r2SCAN predicts that TbMn₄Al₈ (I4/mmm, no. 139) has a Tb 5d orbital occupancy per atom of 2.4, a DOS-weighted average of E − EF over occupied Tb 5d states of -2.50 eV, a Mn 3d orbital occupancy per atom of 5.8, a DOS-weighted average of E − EF over occupied Mn 3d states of -2.40 eV, an Al 3p orbital occupancy per atom of 2.3 and a DOS-weighted average of E − EF over occupied Al 3p states of -3.63 eV.
r2SCAN predicts that MgPdPt2O6 (Cmmm) has a Pd 4d orbital occupancy per atom of 8.5, a palladium 4d band centre (filled states only, valence band top at zero) of -2.64 eV, a Pt 5d orbital occupancy per atom of 7.7, a platinum 5d band centre (filled states only, valence band top at zero) of -4.30 eV, an O 2p orbital occupancy per atom of 4.9 and an oxygen 2p band centre (filled states only, valence band top at zero) of -4.73 eV.
r2SCAN predicts that NiRuZnSn (F4̄3m, no. 216) has a Sn 5s orbital occupancy per atom of 1.3, a DOS-weighted average of E − EF over occupied Sn 5s states of -8.99 eV, a Sn 5p orbital occupancy per atom of 3.0 and a DOS-weighted average of E − EF over occupied Sn 5p states of -4.61 eV.
r2SCAN gives ZnSnSi₂O₆ (C2/c, no. 15) a Zn 3d orbital occupancy per atom of 9.9, a zinc 3d band centre (filled states only, valence band top at zero) of -5.48 eV, a Sn 5s orbital occupancy per atom of 1.6, a tin 5s band centre (filled states only, valence band top at zero) of -3.65 eV, a Sn 5p orbital occupancy per atom of 1.1 and a tin 5p band centre (filled states only, valence band top at zero) of -3.59 eV.